DFT results

We ran PET-OMat-S (machine-learned potential) on tetragonal Pt4Rh4Ru (I4/mmm) and found that its lowest optical phonon at the zone centre (negative if imaginary) is 97.27 cm⁻¹.

When a neutral Sr vacancy (next to 6 Au and 6 Ga) in Sr3Mg2Au4Ga2 (P-3m1) (44-atom cell) is calculated with DFT-PBEsol, the density of states within about 0.4 eV of the Fermi level is 0.520 states/eV per atom.

We ran DFT-PBEsol on orthorhombic AlAg5La6 (Cmmm) and found that its density of states within about 0.4 eV of the Fermi level is 1.020 states/eV per atom, its shear modulus (Hill average) is 12.99 GPa, its Young's modulus (Hill average) is 36.19 GPa, its Poisson's ratio (Hill average) is 0.393, its longitudinal speed of sound in a polycrystal is 3.172 km/s and its transverse speed of sound in a polycrystal is 1.332 km/s.

When substitutional cadmium on the vanadium site in tetragonal scheelite bismuth orthovanadate (on 1 of 4 sublattice sites) is calculated with DFT-HSE06 (remark: doubtful: a hybrid seldom loses a moment, so this one has probably kept a false state from its start), the calculated widest gap near the Fermi level is 1.366 eV, the calculated gap between filled and empty levels is 0.000 eV, the net spin moment of the cell is 0.000 μB and the largest spin moment on one atom is 0.000 μB.

When Hf substituting for Fe in FeGe2 (I4/mcm) (1 in 8) is calculated with DFT-HSE06, the density of states within about 0.4 eV of the Fermi level is 0.266 states/eV per atom, the spin polarisation near the Fermi level is 17.79 % and the largest spin moment on one atom is 2.742 μB.

We ran vdW-DF2 on a neutral copper antisite on the hafnium site (14-fold site) in tetragonal Zn3CuHf4 (P4/mmm) (32-atom simulation cell, with respect to the elemental phases) (remark: doubtful: it includes the strain energy of another functional's geometry) and found that its formation energy is 0.01 eV.

We ran DFT-r2SCAN on the (101) surface of Hf4SiP (P4/mcc) (10.1 Å film) and found that its density of states within about 0.2 eV of the Fermi level is 0.527 states/eV per atom.

We ran DFT-r2SCAN on substitutional scandium on the zirconium site (next to 2 Ni and 10 Si) in orthorhombic NiZr2Si3 (Fmmm) (on 1 of 8 sublattice sites) and found that its lattice constant a is 7.419 Å, its lattice constant b is 7.705 Å, its lattice constant c is 13.33 Å, its mean distance from the doped site to its 12 nearest neighbours is 2.913 Å and its change in volume per atom is 0.292 %.

When cubic ordered CuI0.75Cl0.25 (P-43m) is calculated with DFT-HSE06 (remark: doubtful: the pseudopotential, basis or grid may have caused an error), the calculated band gap is 2.12 eV.

When substitutional copper on the magnesium site (site 2 of 3) in rhombohedral ordered Mg0.625Zn0.375O (R-3m) (dopant: Cu, 6.67%) is calculated with PBEsol+DMFT, the largest lasting moment of a d shell in the paramagnet is 0.938 μB and the largest instantaneous moment of a d shell is 0.970 μB.

We ran DFT-r2SCAN on a neutral hydrogen interstitial defect in tetragonal Ta3Si2 (P4/mbm) (supercell of 30 atoms) and found that its density of states within about 0.4 eV of the Fermi level is 0.483 states/eV per atom.

When MgCdO2 (Pmmn) is calculated with DFT-HSE06, the lattice constant a is 3.122 Å, the lattice constant b is 4.496 Å, the lattice constant c is 6.405 Å, the density is 6.232 g/cm³, the mean distance to the nearest neighbour is 2.146 Å and the shortest distance between two atoms is 2.087 Å.

When a neutral Zn vacancy in CoZnSnO4 (Imma) (28-atom cell, from the pure elements) is calculated with DFT-r2SCAN, the formation energy is 3.91 eV.

When orthorhombic CdNa2Br4 (Cmmm) is calculated with DFT-PBEsol, the formation energy is -1.39 eV per atom.

We ran DFT-r2SCAN on Pt2CuAl3 (P4/mmm) and found that its reflectance at 589 nm is 59.44 %, its refractive index at 589 nm is 2.546, its extinction coefficient at 589 nm is 3.541, its refractive index at 193 nm is 1.932 and its extinction coefficient at 193 nm is 1.705.

When the (110) surface of VRu3Si2 (P4/mmm) (4.1 Å film) is calculated with DFT-r2SCAN (remark: doubtful: it includes the strain energy of another functional's geometry), the surface energy is 2.16 J/m².

We ran DFT-HSE06 on monoclinic AuLaO3 (P21/m) and found that its calculated widest gap near the Fermi level is 3.343 eV and its calculated gap between filled and empty levels is 3.343 eV.

We ran mBEEF on rhombohedral BaLi4As2 (10-11) (R-3m) (11.4 Å thick film) and found that its electron affinity is 1.75 eV.

When trigonal Ga3As2Sb (10-10) (P31m) (12.3 Å thick film) is calculated with DFT-HSE06, the ionization potential is 5.16 eV.

We ran MACE-MPA-0 (machine-learned potential) on monoclinic Ga4Au2AgCuO8 (C2/m) and found that its transverse speed of sound in a polycrystal is 2.405 km/s and its elastic Debye temperature is 347.7 K.

When monoclinic Sb2Te2Se3 (C2/m) is calculated with HSE06+D3(BJ), the formation energy is -0.02 eV per atom.

When tetragonal VTiAs (100) (P4/nmm) (10.6 Å thick film) is calculated with DFT-PBEsol, the surface energy is 2.22 J/m².

We ran r²SCAN+SOC on substitutional lead on the bismuth site in orthorhombic BiZrHf (Pnma) (on 1 of 8 sublattice sites) (remark: doubtful: it includes the strain energy of another functional's geometry) and found that its substitution energy is 0.23 eV.

We ran DFT-r2SCAN on a neutral silicon vacancy defect (site 2 of 3) in orthorhombic ordered Ge1.5Si1.5C (Pmm2) (32-atom simulation cell, with respect to the elemental phases) (remark: doubtful) and found that its formation energy is 0.64 eV.